IrO2 in P42/mnm, P migration by the interstitial mechanism, in the fastest direction, along [001] by r²SCAN + harmonic transition-state theory (remark: not checked against measurements; one saddle of the network is mostly a move of host atoms, with an assumed prefactor; most of the impurity would be trapped at vacancies, so a measured diffusivity would be lower; reaching this path from the most stable site may cost more) -> log10 of the diffusion coefficient in m²/s at 100 °C -39.1, log10 of the diffusion coefficient in m²/s at 400 °C -24.5, log10 of the diffusion coefficient in m²/s at 800 °C -17.7, Arrhenius activation energy Ea of diffusion at 400 °C 2.42 eV, log₁₀[D₀/(m² s⁻¹)] at 400 °C -6.4